According to HSE06, Sr4P3N [Cm, monoclinic] (remark: doubtful: the cell and its end members may not have kept one structure) has a SrN–SrP mixing energy (C2/m endmembers as reference) of 8.348 meV per atom.